(0001)-oriented α-quartz (SiO2) with surface fluorine at an areal density of 9.7 atoms/nm², etch step (*O)SiF3 + H(g) → *O• + SiHF3(g) (H• breaking the last Si-O back bond, from the Si side; once the site has reacted with 1 HF), 1.44 nm² surface cell by HSE06-D3(BJ)//r²SCAN+rVV10 (remark: this method missed its lab check on barriers; a lower path may exist; its electronic state is in doubt; semilocal DFT tends to lower or remove radicals' barriers) → activation barrier (from the adsorbed state) 2.47 eV, transition-state energy (relative to the separated reactants) 2.46 eV, reverse barrier (from the adsorbed products) 0.76 eV
Cl-covered Ge(001)-2×1, reaction SiH2Cl2(g) + Cl* → H* + SiHCl3(g) (exchange with a surface group; the two bonds swap partners) at a surface Ge atom, 2.56 nm² surface cell by r²SCAN+rVV10 (remark: not checked against measurements) → activation barrier (from the adsorbed state) 1.33 eV, transition-state energy (relative to the separated reactants) 1.09 eV, reverse barrier (from the adsorbed products) 1.55 eV, overall barrier (largest rise from any state to a later one, desorption included) 1.33 eV
InN(000-1) surface with hydrogen adatoms, reaction Ga(C2H5)3(g) + H* → Ga(C2H5)2* + C2H6(g) (exchange with a surface group; the molecule's C atom bonds to the surface group's H atom, and the rest of the molecule stays on the surface) at a surface N atom, 75% H coverage of the top-layer atoms, lateral cell area 1.30 nm² by r²SCAN+rVV10 (remark: not checked against measurements) → activation barrier (from the adsorbed state) 1.42 eV, transition-state energy (relative to the separated reactants) -0.57 eV, reverse barrier (from the adsorbed products) 0.69 eV
β-Si3N4(0001) with 6.0 NH2 and 6.0 NH per nm², etch step (*N)2(*NH)SiF + HF(g) → (*N)2SiF2···*NH2 (HF adding across the Si-N back bond (to *NH)), 1.50 nm² cell by HSE06-D3(BJ)//r²SCAN+rVV10 (remark: r2SCAN+rVV10 missed its lab check on barriers) → activation barrier (from the adsorbed state) 1.46 eV, transition-state energy (relative to the separated reactants) 0.75 eV, reverse barrier 0.48 eV
dimerized silicon (100)-(2×1) with one Si–H bond per dimer atom, reaction Si-H* + WCl5 → Si-WCl4* + HCl (ligand exchange on a hydrogen-ended surface), 1.18 nm² supercell by RPBE//r²SCAN+rVV10 (remark: not checked against measurements) → activation barrier (from the adsorbed state) 1.21 eV, transition-state energy (relative to the separated reactants) 1.70 eV, reverse barrier (from the adsorbed products) 0.30 eV, overall barrier (largest rise from any state to a later one, desorption included) 1.70 eV
otherwise clean GaN(10-10) surface, reaction NH3(g) + Cl* → NH2* + HCl(g) (exchange with a surface group; the molecule's H atom bonds to the surface group's Cl atom, and the rest of the molecule stays on the surface) at a surface Ga atom, adjacent N-H group, surface supercell of 1.32 nm² by rev-vdW-DF2//r²SCAN+rVV10 (remark: not checked against measurements; a higher saddle may lie on the way; the barrier may be largely the molecule's release from another site) → activation barrier (from the adsorbed state) 2.71 eV, transition-state energy (relative to the separated reactants) 0.97 eV, reverse barrier (from the adsorbed products) 0.17 eV, overall barrier (largest rise from any state to a later one, desorption included) 3.11 eV
pristine anatase TiO2(101), reaction SiCl3* → SiCl2* + Cl* (further dissociation; following Si2Cl6 → SiCl3* + SiCl3*; the grafted Si is bonded to one O of the surface; SiCl3 = trichlorosilyl), 1.16 nm² surface cell by r²SCAN+rVV10 (remark: not checked against measurements; other bonds change too) → activation barrier (from the start of the path) 1.61 eV, reverse barrier 1.68 eV
hydroxyl-terminated β-Ga2O3(010), 5.8 terminal OH and 5.8 bridging OH per nm², reaction O-H* + GaI3 → O-GaI2* + HI (first ligand exchange), 1.37 nm² surface cell by HSE06-D3(BJ)//r²SCAN+rVV10 (remark: r2SCAN+rVV10 missed its lab check on barriers; a lower path may exist) → activation barrier (from the adsorbed state) 1.65 eV, transition-state energy (relative to the separated reactants) -0.31 eV, reverse barrier (from the adsorbed products) 0.93 eV, overall barrier (largest rise from any state to a later one, desorption included) 1.65 eV